an O vacancy with added 2 F near the interface of amorphous SiO2 on amorphous InGaZnO4, 3.1 Å into the amorphous InGaZnO4 from interface 2
functional: HISS
remark: one site in one model; shallow levels aren't counted
stable charge across the gap of amorphous InGaZnO4: 0.00 e